DFT results

compound	case	theory	remark	Fe Bader charge [e]	Σq_Bader over the ligands [e]	Fe atom outward displacement [Å]	shortest Fe–surface bond length [Å]	number of remaining Fe–surface bonds
Fe(110) slab with an adatom	added Fe atom (originally bonded to 4 Fe) carrying 2 Cl and 1 CO, 1.44 nm² supercell	r2SCAN+rVV10	a ligand lies nearer to the terrace than to the adatom; a state may be metastable	0.87	-2.29	0.17	2.30	3